[Zr(HPO4)(OH)3(H2O)2]⁻ anion in water, octahedral, singlet, ligand bound by 1 phosphoryl O, protonated at phosphoryl O; ligand, in any protonation state: phosphate
functional: B3LYP-D4/C-PCM with 12 explicit outer waters
mean zirconium–phosphoryl oxygen bond length: 2.116 Å
average Zr–O(hydroxide) bond length: 2.015 Å
mean Zr–O(H2O) bond length: 2.330 Å
count of donated hydrogen bonds to outer-sphere water: 4
number of hydrogen bonds donated to the solute by outer-shell water molecules: 6